1. CoNiB₂ [C2/m, monoclinic]: HSEsol+SOC theoretical bandgap 0.00 eV
2. Ga₄GeSb₂Te [I4̄2m, tetragonal], substitutional phosphorus on the antimony site, 1 of 10 replaced: HSE06 hybrid DFT substitution energy E_sub -0.30 eV
3. hexagonal Ta₂N [P3̄1m, trigonal], substitutional chromium on the tantalum site, 1 of 18 replaced: r2SCAN+rVV10 (remark: doubtful: it includes the strain energy of another functional's geometry) substitution energy E_sub 1.42 eV
4. CaIrO₃ [Cmcm, orthorhombic], substitutional sulfur on the oxygen site (4-fold site), 1 of 18 replaced: mBEEF (remark: doubtful: it includes the strain energy of another functional's geometry) substitution energy E_sub 3.43 eV
5. MgTiAu₄ (010) surface [Cmmm, orthorhombic], 12.9 Å slab: MS-PBEl (remark: doubtful: it includes the strain energy of another functional's geometry) surface formation energy 1.67 J m-2
6. RuCoGa₂ (110) surface [Fm3̄m, cubic], 4.1 Å slab: PBEsol+SOC vacuum work function 4.70 eV
7. X1-La₂SiO₅, substitutional scandium on the lanthanum site (8-fold site), 1 of 8 replaced: DFT (PBEsol) substitution energy E_sub 1.35 eV
8. WRh₅ (010) surface [Amm2, orthorhombic], 5.4 Å slab: DFT (PBEsol) surface formation energy 3.14 J m-2
9. GaTaO₄ [I4₁md, tetragonal]: HLE16 theoretical lowest direct band-gap energy E_dir 2.567 eV
10. Sr₂MgZn [Fm3̄m, cubic]: SevenNet-0 (machine-learned potential) E_f -0.10 eV/atom
11. Y₂PtNiC [P4/mmm, tetragonal], neutral missing carbon atom, 30-atom supercell: HSE06 hybrid DFT DOS within ~0.4 eV of EF 0.402 states/eV per atom
12. BaAlSiF (101) surface [P4/nmm, tetragonal], 11.5 Å slab: DFT-LDA (remark: doubtful: it includes the strain energy of another functional's geometry) surface formation energy 0.75 J m-2
13. Co4NiCu [P3m1], (11-20) surface, 3.7 Å film: HSE06 hybrid DFT (remark: doubtful: it includes the strain energy of another functional's geometry) surface formation energy 1.68 J m-2
14. CoNi5 [P-6m2]: HSE06 hybrid DFT theoretical bandgap 0.00 eV
15. Ga₃AlP₄ [P3m1, trigonal], neutral gallium-on-phosphorus antisite (site 3 of 8), 48-atom supercell: r2SCAN meta-GGA (remark: doubtful) total magnetic moment per cell 0.127 Bohr magnetons, maximum local spin moment 0.016 Bohr magnetons
16. In₂Al₃P₃As₂ [Cm, monoclinic]: GFN1-xTB (tight binding) Hill shear modulus 26.19 GPa, Hill Young's modulus EH 69.36 GPa, νH 0.324, theoretical Vickers hardness (Hv, empirical model) 3.955 GPa
17. Fe₃Ni₅ [Cmmm, orthorhombic]: DFT (PBEsol) E_f -0.06 eV/atom
18. Nb₅WMn₄ (110) surface [P4/mmm, tetragonal], 6.5 Å slab: DFT (PBEsol) vacuum work function 4.61 eV
19. ZnAs₂ [I4₁22, tetragonal], neutral native arsenic interstitial, As-rich limit, 24-atom supercell: r2SCAN meta-GGA defect formation energy 2.18 eV
20. V₄SeS₇ [P3m1, trigonal]: rVV10 V/N 18.1 Å³ per atom
21. Ba₂SrWO₆ [C2/m, monoclinic]: HSE06 hybrid DFT V/N 15.8 Å³ per atom
22. RbNaPb₂As₂ (112̄0) surface [P3m1, trigonal], 6.4 Å slab: HSE06 hybrid DFT surface formation energy 0.34 J m-2
23. V₂Fe₃Ge [P6₃/mmc, hexagonal], neutral missing iron atom, 36 atoms per supercell, pure elements as reference: BEEF-vdW (remark: doubtful: it includes the strain energy of another functional's geometry) defect formation energy 1.30 eV
24. Rb2ReBr6 [Fm-3m]: r2SCAN+SOC (remark: not the ground state) maximum local spin moment 2.424 Bohr magnetons, largest orbital moment magnitude on any atom 0.017 Bohr magnetons